First-principles data

otherwise uncovered (001) face of silicon in its 2×1 reconstruction, band of the Si-Cl stretch of Cl bonded to Si (mixed with the motion of the slab's own bonds; one mode per cell) at the reacting site before the step Cl* + H* → HCl(g) (at neighbouring atoms of two dimers in one row (Si-Cl and Sn-H)), 2.4 nm² per periodic cell / r2SCAN+rVV10 (remark: not checked against measurements; this method's intensities are noisy on Si and Ge, and weak ones by twofold or more) / infrared intensity (per cell, field normal to the surface): 28 km/mol
B/P co-doped amorphous silica (3 B and 2 P per 14 Si, Si28B6P4O75 supercell), one He atom, geometry: transition state, site: bottleneck of one cell, ring atoms: 7 Si, 1 B, 3 P, 11 O, center to nearest atom of undisturbed glass: 2.42 Å, closest contact: He–O 2.48 Å / r2SCAN+rVV10 (remark: the glass is a bond-switching model) / harmonic wavenumber of the guest with the glass held still (highest mode): 340 cm-1 / harmonic wavenumber of the guest with the glass held still (2nd highest mode): 230 cm-1
hydrolytic splitting of the Ge–Ge bond of the Ge model cluster GeH2(GeH3)-GeH3 in water with the help of NH3, 1 M etchant, +3 explicit H2O, direct reaction, no adduct formed / r2SCAN-D4/SMD//B3LYP-D4 (remark: this method missed its lab check; the change with temperature is unreliable; ωB97M-V's barriers for Ge and SiGe are far above those from measured etch rates) / log10 of the Eyring rate per bond in s⁻¹ (80 °C, 1 mol/L of etchant): -7.7
reaction [Al(H2O)6]³⁺ + C4H2O4²⁻ ⇌ [Al(C4H2O4)(H2O)4]⁺ + 2 H2O in aqueous solution, ligand, in any protonation state: maleate / PBE0-D3(BJ)/SMD//B3LYP-D4 with 12 explicit outer waters (remark: the same calculation in ωB97M-V/SMD missed its lab check; the method's mean absolute error on like measurements is 2.2 log units) / log10 of the binding constant at 25 °C: 7.3
neutral He atom interacting with a neutral Co atom in vacuum, lowest-energy spin-unrestricted solution found / scalar-relativistic r2SCAN / expectation value of S² (0.05 Å apart): 0.75 / expectation value of S² (0.07 Å apart): 0.75 / expectation value of S² (0.1 Å apart): 0.75 / expectation value of S² (0.125 Å apart): 0.75 / expectation value of S² (0.15 Å apart): 0.75 / expectation value of S² (0.2 Å apart): 0.75
amorphous oxide with a metal composition of In:Ga:Zn = 1:3:6, O atom (bonded to 1 In and 3 Zn; 3.42 Å from the defect) at an O vacancy (charge +2; the missing O was bonded to 1 Ga and 3 Zn; nearest metals Zn at 1.9 Å, Zn at 2.4 Å, Ga at 2.8 Å, Zn at 3.0 Å and Zn at 3.1 Å) / LAK on r2SCAN geometries (remark: such values missed their lab check; a learned potential made the glass) / quadrupole coupling C_Q of ¹⁷O: -2.13 MHz
freestanding (110)-oriented cubic Fm-3m HfO2 thin film with a thickness of 12 cation layers, clean slab with symmetry constraints / r2SCAN+rVV10 (remark: not checked against measurements) / energy of the crystal that it was cut from relative to the bulk monoclinic (P21/c) phase: 203.1 meV per cation
gas-phase reaction GeI3 → GeI2 + I / a collision-limit estimate on ωB97M-V//PBE0-D3(BJ) (remark: not checked against measurements) / log10 of an upper bound on the high-pressure rate constant in s⁻¹ (200 °C): 6.4 / log10 of an upper bound on the high-pressure rate constant in s⁻¹ (300 °C): 8.1 / log10 of an upper bound on the high-pressure rate constant in s⁻¹ (400 °C): 9.3
amorphous In-Ga-Zn oxide (In:Ga:Zn = 1:1:4), O atom (bonded to 1 In, 1 Ga and 1 Zn; 3.33 Å from the defect) at interstitial H (charge +1; as a hydroxyl; nearest metals Ga at 2.5 Å, Zn at 2.5 Å, Zn at 2.6 Å, Zn at 2.7 Å and In at 2.8 Å) / r2SCAN (remark: such values missed their lab check; a learned potential made the glass) / quadrupole coupling C_Q of ¹⁷O: 4.96 MHz / field-gradient asymmetry η: 0.30
the reaction Ti(N(CH3)2)2(C2H5)Cl* → Ti(N(CH3)2)2Cl* + C2H5* on Al-terminated Al3Ti(110) / optB88-vdW//rev-vdW-DF2 (remark: this method puts whole depositions too far uphill) / reaction energy (each species adsorbed separately): -0.25 eV
freestanding ZrO2 membrane with (001) faces and 6 cation layers, derived from the tetragonal P42/nmc polymorph, hkl for a 3.6 × 3.6 × 5.2 Å cell, ε_biax = +1.5%, bare / PBEsol on r2SCAN+rVV10 geometries (remark: not checked against measurements) / energy of the equally strained crystal that it was cut from relative to the bulk monoclinic (P21/c) phase without strain: 113.8 meV per cation
clean (100) surface of TiN, reaction RuO4 → RuO3* + O* at a full inhibitor layer of acetylacetone (enol) (bound by Hacac → C5H7O2* + ½ H2; 3.4 per nm²), less one molecule per cell,, in-plane cell area 1.78 nm² / rev-vdW-DF2//r2SCAN+rVV10 (remark: not checked against measurements; its electronic state is in doubt; other bonds change too) / reaction energy (from the separated reactants to the adsorbed products): -6.09 eV
amorphous In-Ga-Zn oxide (In:Ga:Zn = 1:1:2), O atom (bonded to 2 Ga and 1 Zn at 1.79 to 2.11 Å), defect-free, quenched sample 6 / r2SCAN (remark: such values missed their lab check; a learned potential made the glass) / quadrupole coupling C_Q of ¹⁷O: -6.22 MHz / field-gradient asymmetry η: 0.46
gas-phase reaction HfCp2Cl2 + SiH3OSiOSiH3 → Hf(SiCl(OSiH3)2)Cp2Cl, second reactant: a molecular model of a twofold Si, which is a silylene; surface modeled: silica / r2SCAN-D4//ωB97X-D3(BJ) (remark: not checked against measurements) / reaction enthalpy at 298 K: -117.6 kJ/mol
α-aluminium oxide, Se atom occupying an O lattice site (Se_{O}), total spin moment of 0 μB in the +4 charge state and 1 μB in the +3 charge state / r2SCAN (remark: it has rearranged away from the named sites; one charge is never the lowest (negative U); an unsure charge correction; such values missed their lab check) / relaxation energy (charge +4, from the geometry of charge +3): 1.99 eV / Huang Rhys factor (charge +4, from the geometry of charge +3): 43 / effective phonon energy (charge +4, along the +4/+3 configuration coordinate): 40 meV / relaxation energy (charge +3, from the geometry of charge +4): 1.98 eV / Huang Rhys factor (charge +3, from the geometry of charge +4): 49 / effective phonon energy (charge +3, along the +4/+3 configuration coordinate): 35 meV
Al(CH3CH(CH2)CH3)F2 adsorbed on Al-terminated RuAl(100) / rev-vdW-DF2 / zero-point energy change on adsorption: -0.01 eV / net Bader charge on the adsorbate: -0.50 e / work function change on adsorption (one adsorbate per 1.07 nm²): 0.21 eV / highest harmonic wavenumber of the adsorbate: 3006 cm-1
titanium disilicide (Fddd, #70), Nb hopping between interstitial positions, lattice parameters a < b < c / r2SCAN / Bader charge of Nb (in the lowest state): 0.72 e / magnetic moment of Nb (in the lowest state): 0.0 μB / relaxation volume (in the lowest state): 25.1 Å³ / shortest Nb-Ti distance (in the lowest state): 2.55 Å / shortest Nb-Si distance (in the lowest state): 2.55 Å
Sr-doped monoclinic ZrO2 (P21/c) with Sr on 3.12% of cation sites and charge-compensating vacancies on 1.56% of O sites, 0 GPa, Zr31SrO63 quasirandom supercell, single configuration / LDA / mean static permittivity (at fixed strain): 19.5 / lowest principal static permittivity (at fixed strain): 16.1 / middle principal static permittivity (at fixed strain): 20.4 / highest principal static permittivity (at fixed strain): 21.9
bare molybdenum(110), reaction MoOF4 → MoOF3* + F* at a full inhibitor layer of aniline (bound by aniline → C6H6N* + ½ H2; 2.6 per nm²), lateral cell area 1.54 nm², under 10 Pa of gas / transition-state theory on rev-vdW-DF2//r2SCAN+rVV10 (remark: not checked against measurements; each molecule is taken to wait as the bound ion; the inhibitors move aside, over an unknown barrier; the top may be a constrained point on the way into the layer; with estimated vibrations) / log10 of the reverse rate constant in s⁻¹ (400 °C): 5.7
Si32P4O74 model of phosphosilicate glass with one phosphorus atom per eight silicon atoms, reaction Si-O + H2 → Si-H + H-O of one molecule with one Si-O bond, attack on Si bonded to 4 O, cleaving one 1.63 Å bond to O that bridges 2 Si at 156°, site chosen for low product energy / r2SCAN+rVV10 (remark: barely checked against measurements; the glass is a bond-switching model; probably about 0.2 eV too low, to judge by coupled cluster on molecules) / transition-state energy (relative to the free gas and the empty glass): 2.52 eV / activation barrier (from the molecule's lowest state beside the bond): 2.29 eV
InGaZnO4 (amorphous), In atom (neighbours O at 2.05, 2.06, 2.15 and 2.26 Å; H at 1.87 Å; nearest metal Ga at 3.10 Å; 1.87 Å from the defect) at an O vacancy holding two H (charge +1; as two H on metals; the missing O was bonded to 2 In, 1 Ga and 1 Zn; nearest metals In at 2.1 Å, Zn at 2.2 Å, Ga at 2.3 Å, In at 2.7 Å and Zn at 3.1 Å) / HSE06 on r2SCAN geometries (remark: a learned potential made the glass; the structure isn't a minimum in HSE06; this method's Ga and In couplings were 30 to 70% too small in two measured radicals; the isotropic part lacks core polarization; this form is never the stable one in HSE06) / isotropic ¹¹⁵In hyperfine coupling: 77.4 MHz / principal ¹¹⁵In hyperfine value (smallest in size): 71.3 MHz / principal ¹¹⁵In hyperfine value (middle in size): 71.5 MHz / principal ¹¹⁵In hyperfine value (largest in size): 89.6 MHz
amorphous-phase AlOF, reaction Al* + 3 F* + 2 Hacac(g) → Al vacancy + AlF(acac)2(g) + 2 HF(g) at a top Al atom (originally bonded to 4 F and 2 O), after surface restructuring, in a cell of 1.39 nm² / RPBE//r2SCAN+rVV10 (remark: r2SCAN+rVV10 missed its lab check on which materials etch; one site of one small amorphous model) / overall reaction energy per atom removed: 2.53 eV
the gas-phase reaction SiI3OC(CH3)(CHC(CH3)(O)) → CH3CCC(CH3)O + SiI3OH / PBE0-D3(BJ) (remark: the same calculation in ωB97M-V missed its lab check on main-group barriers) / activation enthalpy at 298 K (one step): 314.3 kJ/mol / activation entropy at 298 K and 1 bar (one step): 34 J/(mol K)
WCl5 adsorption on isolated single-layer h-BN without a substrate, not dissociated, surface concentration 0.74E14 cm-2 / r2SCAN+rVV10 / shortest nonbonded distance from adsorbate W to surface N: 3.88 Å / largest change in W-Cl bond length on adsorption: 0.055 Å